| Crystal | Symmetry | Case | Theory | Electron affinity [eV] |
|---|---|---|---|---|
| Sn3SSe2 | P-3m1 | (10-10) surface, 7.2 Å film | DFT (PBEsol) | 4.35 |
| rhombohedral Zn₂AsBr | R3m | (11-20) face, 4.0 Å thick layer | DFT-LDA | 3.61 |